Within LAK on r2SCAN geometries, a Zn atom (bonded to 4 O; 3.09 Å from the defect) at an O vacancy holding one H (charge -1; as H on metal; the missing O was bonded to 4 Zn; nearest metals Zn at 1.6 Å, Zn at 1.8 Å, Zn at 2.1 Å, Zn at 2.3 Å and Zn at 3.1 Å) in amorphous Ga-Zn oxide (Ga:Zn = 1:5) (remark: such values missed their lab check; a learned potential made the glass; it may ionize in a larger cell; metals trap two of the electrons, and in HSE06 such forms are almost never as stable as charge +1) is found to have a ⁶⁷Zn quadrupole coupling constant (C_Q) of -20.0 MHz.
A Zn atom (bonded to 4 O at 1.91 to 2.11 Å) in non-crystalline Ga-Zn oxide of metal composition Ga:Zn = 1:2 (defect-free, quenched sample 4) was studied in r2SCAN with semicore states (remark: such values missed their lab check; a learned potential made the glass), where its ⁶⁷Zn quadrupole coupling constant (C_Q) equals 25.0 MHz.
Within HSE06 on r2SCAN geometries, a Zn atom (bonded to 4 O; 3.45 Å from the defect) at interstitial H (charge +1; as a hydroxyl; nearest metals Zn at 2.3 Å, Zn at 2.4 Å, Zn at 2.6 Å, Zn at 2.7 Å and Zn at 2.8 Å) in non-crystalline In-Zn oxide of metal composition In:Zn = 1:5 (remark: such values missed their lab check; a learned potential made the glass; includes a lasting rearrangement of the glass) is found to have a ⁶⁷Zn quadrupole coupling constant (C_Q) of 14.1 MHz.
A Zn atom (bonded to 4 O; 3.76 Å from the defect) at an O vacancy holding one H (charge -1; as H on metal; the missing O was bonded to 2 In and 2 Zn; nearest metals Zn at 1.8 Å, In at 1.9 Å, In at 1.9 Å, Zn at 2.5 Å and Zn at 3.1 Å) in amorphous oxide with a metal composition of In:Ga:Zn = 5:1:6 was studied in LAK on r2SCAN geometries (remark: such values missed their lab check; a learned potential made the glass; the structure isn't a minimum in HSE06; metals trap two of the electrons, and in HSE06 such forms are almost never as stable as charge +1), where its ⁶⁷Zn quadrupole coupling constant (C_Q) equals 21.1 MHz.
Within r2SCAN with semicore states, a Zn atom (bonded to 4 O at 1.94 to 2.27 Å) in non-crystalline In-Zn oxide of metal composition In:Zn = 1:2 (defect-free, quenched sample 3) (remark: such values missed their lab check; a learned potential made the glass) is found to have a ⁶⁷Zn quadrupole coupling constant (C_Q) of 36.4 MHz.
Within HSE06 on r2SCAN geometries, a Zn atom (bonded to 4 O; 3.20 Å from the defect) at an O vacancy with one H 2.2 Å away (charge -1; as H on metal; the missing O was bonded to 2 Ga and 2 Zn; the metals nearest to the vacant site are Ga at 1.4 Å, Ga at 1.6 Å, Zn at 2.1 Å, Zn at 2.6 Å and Zn at 2.7 Å) in amorphous Ga-Zn oxide (Ga:Zn = 1:1) (remark: such values missed their lab check; a learned potential made the glass; metals trap two of the electrons) is found to have a ⁶⁷Zn quadrupole coupling constant (C_Q) of -13.1 MHz.
A Zn atom (bonded to 4 O; 3.49 Å from the defect) at an O vacancy (charge +2; the missing O was bonded to 2 In and 1 Zn; nearest metals In at 2.4 Å, In at 2.4 Å, Zn at 2.7 Å, Zn at 3.0 Å and Zn at 3.4 Å) in non-crystalline In-Zn oxide of metal composition In:Zn = 1:3 was studied in HSE06 on r2SCAN geometries (remark: such values missed their lab check; a learned potential made the glass), where its ⁶⁷Zn quadrupole coupling constant (C_Q) equals -23.1 MHz.
A Zn atom (bonded to 4 O; 2.73 Å from the defect) at interstitial H (charge -1; as H on metal; nearest metals Ga at 1.6 Å, In at 1.9 Å, Zn at 2.7 Å, Zn at 3.0 Å and Ga at 3.2 Å) in amorphous oxide with a metal composition of In:Ga:Zn = 2:1:3 was studied in r2SCAN meta-GGA (remark: such values missed their lab check; a learned potential made the glass; usually not the lowest form at this charge), where its ⁶⁷Zn quadrupole coupling constant (C_Q) equals -11.4 MHz and its η (EFG) equals 0.89.